DFT results

- diffusion of the interstitial O along the Σ3 (111)[1-10] symmetric tilt grain boundary in CsCl-type RuAl: RPBE (remark: not checked against measurements) migration energy along [1-10] 1.14 eV, migration energy along [11-2] 1.14 eV, minimum migration barrier over directions, relative to the bulk value -0.12 eV, migration barrier in the easiest direction minus the bulk's, plus the segregation energy -0.96 eV
- otherwise adsorbate-free Si(001)-(2×1), reaction BH* → B* + H* (decomposition of an adsorbed fragment; the group's H moves to a surface Si atom that is bonded to its site) bridging neighbouring atoms of two dimers in one row (Si and Si), 2.36 nm² surface cell: RPBE//r²SCAN+rVV10 (remark: not checked against measurements; a state with two lone dangling bonds may have a lower, spin-polarized form; its electronic state is in doubt; the surface rearranged as it relaxed) reaction energy, E(products) − E(reactants) 0.50 eV
- ScBe5 (P6/mmm), r2SCAN structure: PBEsol + Boltzmann transport with a constant relaxation time (remark: the same calculation in r2SCAN missed its lab check on Hall coefficients for a constant mean free path) ordinary low-field Hall coefficient R_H for B ∥ a at 295 K (negative for electrons) 1.99 ×10⁻¹⁰ m³/C, ordinary Hall coefficient R_0 in the low-field limit (T = 295 K, H ∥ c, negative for electrons) 0.995 ×10⁻¹⁰ m³/C, ordinary ⟨R_H⟩ (295 K, B → 0, orientation average) 1.66 ×10⁻¹⁰ m³/C
- reaction BH(NH₂)₂(g) + e⁻ → B(NH₂)₂⁺(g) + H(g) + 2e⁻: ωB97M-V//ωB97X-D3(BJ) (remark: not checked against measurements) 0 K thermochemical threshold energy 10.27 eV
- perovskite (CaTiO₃)_8 cell with 1 O missing and Al occupying 2 of the Ti positions, zero-stress geometry in P1, lowest-energy atomic arrangement found, axes chosen so that a_pc ≤ b_pc ≤ c_pc: PBEsol on r²SCAN+rVV10 geometries (remark: this method missed its lab check) ion-clamped dielectric constant in the a direction 5.49, ion-clamped dielectric constant along b 5.52, high-frequency dielectric constant along c 5.62
- molybdenum carbide (MoC) (P-6m2, #187), vacancy-mediated migration of Ru, replacing carbon, with a carbon-site vacancy as its partner: r²SCAN Q_Bader(Ru), lowest-energy state -0.35 e, Ru magnetic moment in the lowest-energy configuration 0.0 μ_B, ΔV_rel (ground state) 10.9 Å3, d_min(Ru-Mo) in the lowest-energy configuration 2.35 Å, d_min(Ru-C) in the lowest-energy configuration 2.36 Å
- Ru on Ti's site in amorphous Ru50Ti50, mean over sites: RPBE on r²SCAN geometries (remark: not checked against measurements; a learned potential made the glass; only 1 site gave a value) ΔE_sub, reference: bulk Ru, bulk Ti 0.81 eV
- bare Ru(0001) surface, surface Ru atom (bonded to 9 Ru, and to C of the adsorbate; level with the adsorbate-free surface's top heavy atom) beside intact adsorbed 3-hexyne, adsorbate coverage of 0.99 per nm²: r²SCAN+rVV10 shortest Ru-Ru bond distance 2.59 Å, largest bonded Ru–Ru distance 2.75 Å, surface–adsorbate Ru–C bond length 2.17 Å